DFT results

Q: What does Boltzmann equation in r2SCAN+rVV10 give for InGa7Se11 (P1) (temperature: 300)?
A: The r²SCAN+rVV10 κ_l,avg at T = 300 K is 1.16 W/m-K, the smallest principal value of the lattice thermal conductivity tensor at 300 K from the Boltzmann transport equation with r²SCAN is 1.00 W/m-K, the lattice thermal conductivity anisotropy ratio κ_max/κ_min at 300 K (BTE, r2SCAN) is 1.30, the average phonon broadening relative to mode frequency at 300 K from the BTE with the r2SCAN functional is 2.20 % and the fraction of the phonon thermal conductivity carried by interband tunneling at 300 K (r2SCAN BTE) is 12.00 %.

Q: What does r2SCAN give for the (103) surface of Al2SiSe (I-42d)?
A: The surface energy σ is 0.89 J m-2.

Task: estimate the r2SCAN result for PbO (R3).
Answer: net magnetic moment μ 0.00 Bohr magnetons per atom

Task: estimate the r2SCANh result for TaTiNdO6 (C2) (remark: without LO-TO splitting).
Answer: highest Γ-point phonon frequency 794 1/cm

Q: What does r2SCAN give for SrGe2As2 (P4_2mc)?
A: The E_f is -0.56 eV/atom.

Q: What does HSE06 give for AuDySrSe3 (Pnma) (remark: 4f levels left out)?
A: The theoretical direct band gap is 1.99 eV.

Q: What does r2SCAN give for MnPt5 (Cmmm)?
A: The average volume per atom is 15.2 Å^3/atom.

Q: What does r2SCAN+rVV10 give for Sn5Te4I (I4/m)?
A: The theoretical band gap is 0.00 eV.